Computed values

* WBi7Sb24S48 (Cm, monoclinic): r2SCAN+rVV10 density ρ 5.11 g/cm^3, E_hull (compound itself excluded from the hull) 58 meV atom⁻¹, atomisation energy per atom 3.32 eV/atom
* RhAcSr (Pnma, orthorhombic): r2SCAN density ρ 7.34 g/cm^3, E_hull (compound itself excluded from the hull) 100 meV atom⁻¹, atomisation energy per atom 3.98 eV/atom, total density of states (TDOS) at E_F 0.36 per eV per atom